First-principles data

TASK predicts that hydrogen interstitial close to the amorphous SiO2/amorphous InGaZnO4 interface (host a-InGaZnO4, depth from interface 2: 0.6 Å, bonded neighbors: 1 O at q = +1, 1 O at q = -1) (remark: one site in one model; shallow levels aren't counted; the H stays a proton, with its electrons on the stack's own atoms; its depth differs with its charge) has a stable charge with the Fermi level at the VBM of amorphous InGaZnO4 of 1 e and a stable charge with the Fermi level at the CBM of amorphous InGaZnO4 of -1 e.
r²SCAN gives an O vacancy with added N near the interface of amorphous Al2O3 on amorphous InGaZnO4 (2.5 Å into the amorphous InGaZnO4 from interface 2) (remark: one site in one model; shallow levels aren't counted; includes a wider rearrangement of the stack) a stable charge with the Fermi level at the VBM of amorphous InGaZnO4 of 3 e and a stable charge with the Fermi level at the CBM of amorphous InGaZnO4 of -1 e.